Q: What does DFT-r2SCAN give for N on O's site in amorphous In2O3 (at an O site originally bonded to In at 2.02 Å, In at 2.10 Å, In at 2.16 Å) (remark: a learned potential made the glass; not checked against measurements, and a related check on crystals missed; one site in one model; in a larger cell the conduction band may take its electrons)?
A: The (+/-) thermodynamic transition level above the valence band edge is 1.09 eV.

Q: What does DD-PBE0 on r2SCAN geometries give for an extra Ni atom in hydrogenated amorphous silicon carbonitride (SiCN:H) with 39% H (mean over cells' lowest sites) (remark: not checked against measurements; the glass is a bond-switching model; this method may prefer other sites)?
A: The (2+/+) thermodynamic transition level above the valence band edge is 1.25 eV and the (0/-) thermodynamic transition level above the valence band edge is 3.69 eV.

Q: What does r2SCAN+rVV10 give for Ti_S (inner site) in free-standing monolayer TiS3 (remark: a shallow level, mostly set by the cell's size; depends on the cell's size; the same atoms are lower as another defect; such values missed their lab check)?
A: The (+/0) thermodynamic transition level above the valence band edge is 0.25 eV, the (+/0) thermodynamic transition level below the conduction band edge is 0.27 eV and the CTL (+1/0) w.r.t. vacuum is -5.33 eV.

Q: What does r2SCAN+rVV10 with HSE06 band edges give for a Sn dopant on a Se site (Sn_Se) in alpha-As2Se3 (on the 4e site with 2 As neighbours at a mean 2.41 Å) (remark: a charge may not be stable)?
A: The (-/2-) thermodynamic transition level above the valence band edge is 1.74 eV and the (-/2-) thermodynamic transition level below the conduction band edge is 0.26 eV.

Task: estimate the DD-RSH-CAM result for a Si interstitial (Si_i) in GaAs (remark: a lower state may be missing; the guest may have taken a host atom's site; spin-orbit coupling matters here, and is left out; this method missed its lab check).
Answer: (2+/0) thermodynamic transition level above the valence band edge 1.04 eV and (2+/0) thermodynamic transition level below the conduction band edge 0.53 eV

Q: What does r2SCAN with HSE06 band edges + a polaron self-interaction correction give for H on O's site in HfZrO4 [P-1] (an ordered alloy, on the 2i site with 1 Hf + 2 Zr + 1 O neighbours at a mean 2.20 Å) (remark: the carriers may be the host's own; a charge may not be stable; the host's gap may be too narrow; the carriers probably lie mostly on the host's atoms; this method missed its lab check)?
A: The (+/0) thermodynamic transition level above the valence band edge is 4.78 eV and the (+/0) thermodynamic transition level below the conduction band edge is 0.60 eV.

Task: estimate the DFT-r2SCAN result for a Se dopant on an O site (Se_O) in monoclinic HfO2 [P21/c] (in its lowest form at each charge) (remark: not checked against measurements).
Answer: (2+/0) thermodynamic transition level above the valence band edge 1.48 eV, ∂(ε(+2/0) − E_VBM)/∂P -10 meV/GPa and pressure coefficient of the (+2/0) transition level relative to the conduction band, as depth below the CBM 15 meV/GPa

Q: What does DD-r2SCAN give for an Al dopant on a Si site (Al_Si) in orthorhombic Si2N2O [Cmc21] (in its lowest form at each charge) (remark: not checked against measurements)?
A: The (+/0) thermodynamic transition level above the valence band edge is 0.92 eV, the ∂(ε(+1/0) − E_VBM)/∂P is 11 meV/GPa and the pressure coefficient of the (+1/0) transition level relative to the conduction band, as depth below the CBM is 52 meV/GPa.